Computed values

## trigonal zinc cobalt oxide Zn4CoO5 (P3m1), (11-20) facet, Zn4CoO5-terminated, with Zn4CoO5, pattern: 2 of 2 that end so beneath
r²SCAN+U results
surface energy γ: 1.20 J/m²

## orthorhombic SrAl2SiO3N2 (P2_12_12_1), (0 1 0) facet, terminated by N (out of AlN), with Al (out of AlN), Sr, O, AlON, SiO, SiO, AlON, O, Sr, AlN, AlN and Sr beneath
r²SCAN results
surface energy γ: 2.27 J/m²

## AlB2-type erbium disilicide, (10-11) facet, Si-terminated, with Er beneath
r²SCAN results
surface energy γ: 0.62 J/m²

## orthorhombic cerium thioborate (Pna2_1), (0 1 0) facet, S-terminated, with S beneath
r²SCAN results
surface energy γ: 0.56 J/m²